- Si(110) slab with H atoms on the remaining surface sites, band of the Si-H stretch of SiH3 bonded to Ge (2 modes per cell) at the reacting site after the step SiH4(g) → SiH3* + H* (at two bonded surface atoms (bare Ge and bare Ge)), 1.3 nm² per periodic cell: DFT-PBEsol (remark: the product may have lower forms) mean length of the bonds involved in the stretch 1.501 Å
- hydroxylated α-cristobalite SiO2(101) (single silanols, 4.9 OH/nm²), band of the Si-O stretch of O bonded to Ru and Si (one mode per cell) at the reacting site after the step O-H* + Ru(EtCp)(dmpd) → O-Ru(EtCp)* + Hdmpd (dmpd = 2,4-dimethylpentadienyl), 1.6 nm² per periodic cell: r2SCAN+rVV10 (remark: the product may have lower forms) mean length of the bonds involved in the stretch 1.592 Å, Cartesian harmonic force constant k coupling the two atoms along their bond 31.0 eV/Å², proportion of the band due to the named motion 67 %